DFT results

* Rb2Tm2PuS6 (C2/m): r2SCAN+rVV10 electron DOS effective mass 15 m_0, NC (300 K) 1.5e+21 cm^-3, ΔE to next CB (same spin) 0.19 eV, effective mass of holes 2.1 m_0, hole DOS mass mdh 3.0 m_0, NV (300 K) 1.3e+20 cm^-3
* UIn3 (Pm-3m): DFT-r2SCAN real part of the relative permittivity at 633 nm -7.4, imaginary relative permittivity (2nk) at 633 nm 34
* Sc4Pt3Cu (Pm): DFT-r2SCAN L* 74, CIE a* -1, colour coordinate b* 2, C* (CIELAB color) 2
* YCoZn4 (Pmma): DFT-r2SCAN Y-site Vzz 3.53 ×10²¹ V/m², EFG asymmetry parameter η at the Y site 0.46, Co-site Vzz -2.07 ×10²¹ V/m², EFG asymmetry parameter η at the Co site 0.95, absolute value of the nuclear quadrupole coupling constant of cobalt 21.0 MHz, highest NQR transition frequency for Co 4.06 MHz
* Pd14InTe (P4/mmm): DFT-r2SCAN Pd 4d PDOS per atom integrated over occupied states 9.3, band center ε_4d − EF of occupied Pd states -2.48 eV, In 5s PDOS per atom integrated over occupied states 1.1, band center ε_5s − EF of occupied In states -6.45 eV, In 5p PDOS per atom integrated over occupied states 1.9, band center ε_5p − EF of occupied In states -3.73 eV
* SrFeO2Cl (C2/m): r2SCAN+U a-axis electron effective mass 20 m_0, electron effective mass along the b axis 26 m_0
* SrMn6O11 (Cmc2_1): r2SCAN+U bulk modulus 171 GPa
* CuInF6 (C2/m): r2SCAN+rVV10 energy above the hull (EAH) 68 meV/atom, E_coh per atom 3.71 eV/atom, calculated density 4.96 g/cm³
* PN4H8At (P4/nbm): r2SCAN+rVV10 shifted to the HSE06 gap direct optical absorption onset E_onset at 1 μm⁻¹ 4.56 eV, calculated absorption onset relative to the band gap 0.18 eV, direct optical absorption onset E_onset at 10 μm⁻¹ 5.72 eV, optical absorption coefficient for vertical transitions at a wavelength of 589 nm 0.00 per μm, theoretical maximum power conversion efficiency of a 0.5 μm thick solar cell from direct absorption 0.0 %
* Ru2VGa (Fm-3m): DFT-r2SCAN G 131 GPa, Young's modulus of elasticity 337 GPa, Poisson's ratio ν 0.28, calculated density 10.1 g/cm³, bulk modulus −V(∂P/∂V) 261 GPa, universal elastic anisotropy index 0.00
* alpha-ThNi2P2: DFT-r2SCAN L* 72, CIE a* -1, colour coordinate b* -2, C* (CIELAB color) 2
* In12GaSn3 (P4/mmm): DFT-r2SCAN ħω_p (intraband, unscreened) 8.74 eV, lowest principal unscreened plasma frequency 7.97 eV, lowest bulk plasmon energy 11.57 eV, plasmonic quality factor −ε1/ε2 at 633 nm 2.0, percentage of solar radiation absorbed by an opaque slab 12 %, fraction of daylight transmitted by a 10-nm-thick film 13 %
* C12H11CdN9O3 (C2): r2SCAN+rVV10 Bader volume averaged over Cd sites 14.5 Å³, Bader volume averaged over C sites 8.9 Å³, Bader volume averaged over O sites 16.9 Å³, Bader volume averaged over N sites 17.9 Å³, Bader volume averaged over H sites 4.6 Å³
* LaMnFeSi2 (I-4m2): DFT-r2SCAN largest magnetic moment from the spin density integrated over an atomic sphere 3.31 μ_B
* SrSiS3 (P21/c): r2SCAN+rVV10 nearest-neighbour bond length d(Si–S) 2.06 Å, nearest-neighbour bond length d(Sr–S) 2.96 Å
* Y2FeAlC (P4/mmm): DFT-r2SCAN (remark: metallic, and in good metals electrons carry most of the heat) bulk/shear modulus ratio 1.56, longitudinal wave speed cL 5.98 km s⁻¹, vt 3.51 km s⁻¹, mean sound speed 3.89 km s⁻¹, Debye temperature 436 K, minimum lattice thermal conductivity 1.0 W/m·K
* Na2BaNpCl8 (P2/m): r2SCAN+rVV10 energy above the hull (EAH) 77 meV/atom, E_coh per atom 3.98 eV/atom, calculated density 3.28 g/cm³, formation energy with SOC -2.321 eV/atom
* Ag3Au2In2 (C2/m): DFT-r2SCAN second-order elastic constant C44 30.7 GPa, second-order elastic constant C55 18.9 GPa, second-order elastic constant C66 40.2 GPa, second-order elastic constant C15 -0.2 GPa, second-order elastic constant C25 0.7 GPa, second-order elastic constant C35 0.2 GPa
* BaAuSeF (Cmme): DFT-r2SCAN G 18.3 GPa, Young's modulus of elasticity 48.9 GPa, Poisson's ratio ν 0.34, calculated density 7.59 g/cm³, bulk modulus −V(∂P/∂V) 49.3 GPa, universal elastic anisotropy index 1.6
* La2SF4 (P4_2/mnm): r2SCAN shifted to the HSE06 gap refractive index at 589 nm (E ⊥ c) 1.97, refractive index n in the crystallographic c direction at λ = 589 nm 1.95
* Sc2AgAu (P4/mmm): DFT-r2SCAN Sc 3d PDOS per atom integrated over occupied states 1.9, band center ε_3d − EF of occupied Sc states -2.09 eV, Ag 4d PDOS per atom integrated over occupied states 9.7, band center ε_4d − EF of occupied Ag states -5.40 eV, Au 5d PDOS per atom integrated over occupied states 9.6, band center ε_5d − EF of occupied Au states -5.17 eV
* Sn3As (Pmm2): r2SCAN+rVV10 As 4p PDOS per atom integrated over occupied states 3.6, band center ε_4p − EF of occupied As states -2.74 eV
* LiSCN (Pnma): DFT-r2SCAN second-order elastic constant C44 5.8 GPa, second-order elastic constant C55 27.8 GPa, second-order elastic constant C66 13.1 GPa
* CsLaSeS (R3m): r2SCAN+rVV10 energy offset between the first and second valence bands 0.00 eV
* Y4W2Zn3C3 (C2/c): DFT-r2SCAN D(EF) 0.45 per eV per atom
* Mg3PtIn3 (P63/mmc): DFT-r2SCAN Im ε_inter at ħω = 3 eV 9.2, Im ε_inter at ħω = 5 eV 3.3
* LaRh6Sb4 (P-6m2): DFT-r2SCAN mean net atomic charge of La from Bader analysis 1.56 e, mean net atomic charge of Rh from Bader analysis -0.47 e, mean net atomic charge of Sb from Bader analysis 0.32 e
* SrLaAsTe (R3m): r2SCAN+rVV10 energy offset between the first and second valence bands 0.00 eV
* YAg2Al5 (Immm): DFT-r2SCAN mean net atomic charge of Y from Bader analysis 1.69 e, mean net atomic charge of Ag from Bader analysis -2.46 e, mean net atomic charge of Al from Bader analysis 0.65 e
* Ce2Mo2C3 (C2/m): DFT-r2SCAN D(EF) 0.66 per eV per atom
* S2Br2 (Aea2): r2SCAN+rVV10 S 3p PDOS per atom integrated over occupied states 4.0, Br 4p PDOS per atom integrated over occupied states 5.1, centre of gravity of the occupied Br 4p states with respect to the top of the valence band -1.98 eV
* CaSeO3 (P2_1/m): DFT-r2SCAN me* (19° from [10−1]) 1.2 m_0, electron effective mass along the b axis 1.9 m_0, me* (5° from [101]) 4.8 m_0